Calculated properties

Calculations on C at the B position (CB) in NbPtB [No. 63] (1 out of 10) with HSE yield a density of states within about 0.4 eV of the Fermi level of 0.297 states/eV per atom. With HISS, we obtain for La3Cr2N6 [No. 139] (remark: doubtful) a net moment of 0.27 μB/atom. Calculations on Ge at the P position (GeP) (site 4 of 4) in In2GaP3 [No. 25] (1 out of 12) with MACE-MPA-0 (machine-learned potential) yield a substitution energy of 0.95 eV. With r²SCAN, we obtain for the (0 1 0) facet of Ca2PdAu [No. 11] (4.5 Å slab) a mean distance to the nearest neighbour of 2.810 Å, a distance between the film's outermost nuclei of 2.370 Å and a shortest distance between two atoms of 2.780 Å. With SOGGA, we obtain for the (1 0 0) facet of Ti2Ni2Ga [No. 127] (10.0 Å slab) a calculated band gap of 0.00 eV. With rVV10, we obtain for a sheet of SnHgSe2 [R3m] (3 layers) (remark: doubtful) a work function of 4.54 eV. Calculations on RbAgO2 [No. 63] with HSE yield a calculated band gap of 2.83 eV. With PBEsol+D3(BJ), we obtain for a neutral vacant Se site (VSe) (site 3 of 3) in ordered GaTe0.5Se0.375S0.125 [No. 1] (32-atom supercell, referenced to the pure elements) (remark: doubtful: it includes the strain energy of another functional's geometry) a defect formation energy of 2.95 eV. Calculations on cubic Nb3Sn with HSEsol yield a density of states within about 0.4 eV of the Fermi level of 0.941 states/eV per atom. With LDA, we obtain for a neutral Re-on-W antisite in W2MoReS8 [Imm2] (24-atom cell) (remark: doubtful: the cells may differ in a second way, such as a distortion that only some of them made, so their differences needn't come from the stated change) a density of states within about 0.4 eV of the Fermi level of 0.403 states/eV per atom. Calculations on CdSn3Zn2O6 [No. 6] with LDA yield a calculated widest gap near the Fermi level of 0.425 eV and a calculated gap between filled and empty levels of 0.425 eV. Calculations on P at the S position (PS) (site 5 of 7) in TaW3S7Se [No. 6] (1 out of 28) with r²SCAN+D3(BJ) yield a density of states within about 0.4 eV of the Fermi level of 0.243 states/eV per atom.